Simulation summary

At the PET-OMat-S (machine-learned potential) level, Cu3Al5 in P-6m2, no. 187 shows a volume of 14.3 Å³/atom.

At the SevenNet-l3i5+D3(BJ) (machine-learned potential) level, ZrTiGe2O8 in I-4, no. 82 shows a volume of 10.1 Å³/atom.

According to r2SCAN+D3(BJ)-ATM, AlVGe in P4/nmm has a volume of 15.2 Å³/atom.

According to r2SCAN, chalcopyrite ZnSiP2 in I-42d (+0.5% biaxial strain in the (001) plane) has a volume of 19.0 Å³/atom.